{"formula": "amorphous In-Ga-Zn oxide (In:Ga:Zn = 1:3:2)", "case": "Ga atom (bonded to 4 O; 3.88 Å from the defect) at an O vacancy (charge 0; the missing O was bonded to 1 In and 2 Ga; nearest metals Ga at 1.8 Å, In at 1.8 Å, Ga at 2.8 Å, Ga at 3.3 Å and Zn at 3.3 Å)", "xc": "LAK on r²SCAN geometries", "remark": "such values missed their lab check; a learned potential made the glass", "quadrupole coupling C_Q of ⁷¹Ga [MHz]": 20.3}
{"formula": "H in an interstitial position in amorphous In-Ga-Sn-Zn oxide (In:Ga:Sn:Zn = 2:1:1:2)", "case": "simulation cell of 145 atoms, sample ID 4", "xc": "r²SCAN + transition-state theory", "remark": "a learned potential made the glass; the activation energy is too high, to judge by measurements on In-Ga-Zn oxides", "activation energy of the defect's diffusivity (charge +1, 100 to 400 °C) [eV]": 1.25, "log10 of the diffusivity's Arrhenius prefactor in cm²/s (charge +1, 100 to 400 °C)": -1.2}
{"formula": "H at an interstitial site in amorphous In-Sn-Zn oxide (In:Sn:Zn = 1:1:1 at. ratio)", "case": "150-atom cell, configuration 4, Fermi energy at the conduction band edge, ½H2 reference", "xc": "r²SCAN", "remark": "a learned potential made the glass; not checked against measurements", "formation energy at the most stable site (charge +1) [eV]": -1.58, "formation energy at the most stable site (charge -1, counting only the hydride at -1) [eV]": 1.30}
{"formula": "α-cristobalite SiO2(101) with a single-silanol density of 4.9 nm⁻²", "case": "band of the O-H stretch of OH bonded to Al and Si (mixed with the O-H stretch of weakly hydrogen-bonded OH bonded to Si; one mode per cell) at the reacting site after the step O-SiMe3* + Al2Me6 → O-Al2Me5* + SiMe4 (earlier: SiMe3(NMe2) binds at O-H and loses NMe2 as HNMe2), supercell cross-section 1.6 nm²", "xc": "rev-vdW-DF2", "remark": "the product may have lower forms", "mean length of the stretching bonds [Å]": 0.979}
{"formula": "gaseous SbCl2(NHtBu)", "case": "name: (tert-butylamido)dichloroantimony", "xc": "ωB97M-V//ωB97X-D3(BJ)", "remark": "the ion is at best metastable", "change in the cation's energy on relaxing from the neutral's geometry [eV]": -0.64}
{"formula": "amorphous Ga-Zn oxide (Ga:Zn = 5:1)", "case": "Ga atom (bonded to 4 O; 3.37 Å from the defect) at an O vacancy (charge +2; the missing O was bonded to 3 Ga; nearest metals Ga at 1.9 Å, Ga at 2.6 Å, Ga at 2.8 Å, Ga at 3.0 Å and Ga at 3.0 Å)", "xc": "r²SCAN", "remark": "such values missed their lab check; a learned potential made the glass; includes a lasting rearrangement of the glass", "quadrupole coupling C_Q of ⁷¹Ga [MHz]": -14.3, "field-gradient asymmetry η": 0.68}
{"formula": "hydroxylated α-Al2O3(1-102), with 4.1 terminal OH and 4.1 bridging OH per nm²", "case": "ordered monolayer of the silanetriol C8H20O3Si (O-H* + R-Si(OH)3 → O-Si(OH)2R* + H2O, R = octyl), 4.11 molecules per nm², 1 per cell", "xc": "rev-vdW-DF2", "remark": "this kind of calculation missed its lab check; such changes were mostly too negative; the silanes aren't cross-linked; protons moved, so the layer isn't quite the equation's product", "change in work function on coating (the step in the vacuum level, with no band bending) [eV]": 0.90}
{"formula": "clean W(110) surface", "case": "N atom (bonded to 2 H, and to 2 W of the surface) of intact adsorbed NH2, adsorption density 0.88 nm⁻²", "xc": "r²SCAN ΔSCF on r²SCAN+rVV10 geometries", "remark": "its lab check passed, but had no case like this; at best metastable, as a reacted form is lower", "core-level N 1s binding energy (from the Fermi level, calibrated to one measured line) [eV]": 398.18}
{"formula": "an O vacancy near the interface of amorphous La2O3 on amorphous SiO2", "case": "6.1 Å into the amorphous La2O3 from interface 1", "xc": "TASK", "remark": "one site in one model; a nearby site is lower; a lower state of another sort isn't counted; includes a wider rearrangement of the stack; a lower structure may be missing; the same calculation in HSE06 missed its lab check", "transition level above valence band of amorphous La2O3 (+2/+1) [eV]": 2.93}
{"formula": "Hf0.5Zr0.5O2 (polar orthorhombic, No. 29) doped with Sc on 3.12% of cation sites and H on 1.56% of anion sites", "case": "zero stress, single Zr16Hf15ScO63H SQS cell, homogeneous polarization switching with polar and spacer layers interchanged", "xc": "r²SCAN+rVV10", "remark": "another path to the same state is lower", "volume per cation site (at the transition state) [Å³]": 35.77, "computed band gap (at the transition state) [eV]": 4.85}
{"formula": "TiAlN2", "sg": "I41/amd", "case": "Sb incorporated on the Al sublattice, alloy with ordered site occupancies", "xc": "r²SCAN", "Bader charge of Sb [e]": 2.49, "magnetic moment of Sb [μB]": 0, "relaxation volume [Å³]": 9.6, "shortest Sb-N distance [Å]": 2.05}
{"formula": "the reaction SiHCl3* → SiCl3* + H* on Ru/Si-terminated CsCl-type RuSi(110) precovered with 3.1 PF3 per nm²", "case": "0.97 nm² cell", "xc": "RPBE//rev-vdW-DF2", "remark": "the clean surface's value is doubtful", "energy of the transition state less that on the clean surface, both relative to the gas [eV]": 1.09}
{"formula": "single layer of NbOI2-type TiOI2", "case": "structure relaxed starting from a polar configuration", "xc": "r²SCAN+rVV10", "lattice constant along the metal-oxygen chain axis [Å]": 3.810, "lattice constant along the halogen-bridged axis [Å]": 7.812, "metal dimerization (long minus short metal-metal distance across the halogen bridges) [Å]": 0.001}
{"formula": "MIM capacitor with TiN(001) electrodes, amorphous HfO2 and amorphous SiO2 dielectrics and 1.7 added O per nm²", "case": "Ti atom (bonded to 6 N at 2.05 to 2.13 Å; 3.1 Å from the defect's centre; 2.1 Å into the electrode from the electrode's outer plane against the amorphous HfO2) at interstitial H (1.0 Å outside the electrode's outer plane against the amorphous HfO2) in a stack", "xc": "LAK ΔSCF on r²SCAN geometries", "remark": "atoms' shifts narrowly missed their lab check; one small model of the interface; the stack has a lower, rebuilt form", "core-level Ti 2p binding-energy shift (relative to the same atom without the defect) [eV]": 0.06}
{"formula": "an O dangling bond (backed by one Si) near the interface of SiO2 on 3C-SiC(001)", "case": "3.6 Å into the amorphous SiO2 from interface 1", "xc": "HSE", "remark": "one site in one model; its depth differs with its charge; this method missed its lab check", "transition level above valence band of 3C-SiC (0/-1) [eV]": 1.29, "transition level below conduction band of 3C-SiC (0/-1) [eV]": 0.94, "transition level above valence band of amorphous SiO2 (0/-1) [eV]": 3.40, "transition level below conduction band of amorphous SiO2 (0/-1) [eV]": 4.08}
{"formula": "gaseous GeO(OH)2", "case": "name: dihydroxooxogermanium", "xc": "binary-encounter-Bethe (BEB) theory on G0W0 levels//ωB97X-D3(BJ)", "remark": "not checked against measurements", "total electron-impact ionization cross section at 100 eV [Å²]": 8.45, "total electron-impact ionization cross section at 200 eV [Å²]": 7.12, "total electron-impact ionization cross section at 500 eV [Å²]": 4.38, "total electron-impact ionization cross section at 1000 eV [Å²]": 2.71}